Simulation summary

Formula, Symmetry, Method, Polycrystalline shear modulus in the Voigt-Reuss-Hill approximation [GPa], E_VRH [GPa], Elastic tensor component C11 [GPa], Elastic tensor component C12 [GPa], Elastic tensor component C13 [GPa], Elastic tensor component C33 [GPa]
BaFeSO6, P312, SevenNet-l3i5 (machine-learned potential), 33.60, 90.20, 169.8, 99.36, 55.57, 123.5